DFT results

With HSE06 hybrid DFT, we obtain for the (110) surface plane of Nb<sub>2</sub>W<sub>2</sub>Mo (Fmm2, #42) (5.2 Å thick) (remark: doubtful: it includes the strain energy of another functional's geometry) a γ<sub>surf</sub> of 3.27 J m⁻². With SOGGA, we obtain for a (001) film of Mg<sub>5</sub>TiIr<sub>6</sub> (≈13-Å-thick layer, film plane {110} in the underlying cubic frame, outermost Mg exchanged for Cd) an electronic DOS in a window of about ±0.2 eV centered on the Fermi energy of 0.531 states/eV per atom. Calculations on a vanadium dopant on a Si site in ZrNi<sub>2</sub>Si<sub>2</sub> (I4/mmm, #139) (1 out of 10) with r2SCAN meta-GGA yield an electronic DOS in a window of about ±0.4 eV centered on the Fermi energy of 0.617 states/eV per atom. With MS-PBEl, we obtain for Ba<sub>2</sub>MgBi<sub>2</sub> (Cmc2<sub>1</sub>, #36) (remark: doubtful: it includes the strain energy of another functional's geometry) a formation energy from the elements of -0.87 eV/atom. Calculations on ordered CaAl<sub>1.5</sub>Ga<sub>2.5</sub> (C222, #21) with GGA-PBEsol yield an average distance d<sub>avg</sub> from Ga to the 4 nearest atoms of 2.563 Å. Calculations on Cd substituting for Tl (site 1 of 2) in Tl6SI4 (P4/mnc) (1 in 24) with HSE06 hybrid DFT yield a computed max. energy gap near E<sub>F</sub> of 1.013 eV, a computed energy gap between occupied and unoccupied states of 0.783 eV, a total spin moment m<sub>s</sub> of the cell of 1 μ_B and a highest spin moment of any atom of 0.259 μ_B. When undoped Tl6SI4 (P4/mnc) is measured, the band gap is 2.04 eV. With GGA-PBEsol, we obtain for Ca substituting for Ta in NiTa2O6 (P42/mnm) (1 in 8) an energy of substitution of 4.10 eV. With r2SCAN meta-GGA, we obtain for C substituting for N (site 2 of 5) in Ga2Al4N5As (Cm) (1 in 10) an energy of substitution of 2.23 eV.